At the r²SCAN level, monoclinic CuO₇Y₄ in C2/m, #12 shows a volume per atom of 12.9 Å3/atom.